formula  space group  case  theory  remark  result
ordered Sn0.75Ge0.25O2  Immm  -  GGA-PBEsol  doubtful  mean clamped-ion dielectric constant 4.726; polarization-averaged long-wavelength refractive index 2.174
CsK4CuO2S  P4/mmm  on the lattice of RbK4CuO2S  HSE  -  ⟨d_NN⟩ 2.462 angstrom; average nearest-neighbor distance at the 2-coordinate Cs site 2.762 angstrom
LaWF6  Fm-3m  -  r²SCAN  -  calculated band gap 0.00 eV
tetrapalladium sulfide  P-421c  -  HSE03  -  calculated band gap 0.00 eV
L12 Fe3Pt  -  +3% biaxial strain in (111), no Poisson relaxation  r²SCAN  -  calculated band gap 0.00 eV
BeZn2CdSeTe3  Pm  -  GGA-PBEsol  doubtful  mean clamped-ion dielectric constant 8.389; polarization-averaged long-wavelength refractive index 2.896
MgPSbSi  I212121  -  GGA-PBEsol  -  formation enthalpy -0.17 eV atom⁻¹
Cd3STe2  C2  in the Hg3STe2 lattice  HSE  doubtful: this method may have relaxed the cell to another structure than the given one  calculated minimum vertical band gap 0.940 eV
ordered K0.5Rb0.5TlO  Cm  -0.8% isotropic strain within the (010) plane  r²SCAN+D3(BJ)  without LO-TO splitting  maximum zone-center phonon frequency (no LO-TO splitting) 379 cm⁻¹
WTi5C4Si2  P3m1  -  r²SCAN  -  density ρ 6.119 g/cm³; ⟨d_NN⟩ 2.202 angstrom; unit-cell parameter a 3.072 angstrom; lattice constant c 17.51 angstrom; average nearest-neighbor distance at the 3-coordinate W site 2.119 angstrom
wolframite-type magnesium molybdate  P2/c  -3.6% isotropic strain within the (001) plane  GGA-PBEsol  -  strain energy per atom 23.07 meV per atom; ⟨σ_∥⟩ (tension positive) -9.990 GPa
2H-AlAuO2  P63/mmc  -  PET-OMat-S (machine-learned potential)  -  volume 11.4 Å³/atom